We ran GGA-PBEsol on InGa2AlAs4 (#156) (remark: without LO-TO splitting) and found that its maximum zone-center phonon frequency (no LO-TO splitting) is 361 cm-1.
We ran SevenNet-0 (machine-learned potential) on PdInO2 (#166) (remark: without LO-TO splitting) and found that its maximum zone-center phonon frequency (no LO-TO splitting) is 623 cm-1.
When chalcopyrite CdSiP2 (+1% uniaxial deformation along [100]) is calculated with HSE, the calculated lowest direct bandgap is 1.976 eV, the strain energy Es is 0.566 meV per atom and the uniaxial stress (tension positive) is 0.860 GPa. Experiment gives unstrained CdSiP2 (I-42d) a smallest direct gap of 2.65 eV (298 K).
We ran GGA-PBEsol on SrW2O6 (C2/m) and found that its volume per atom is 13.9 Å³ per atom.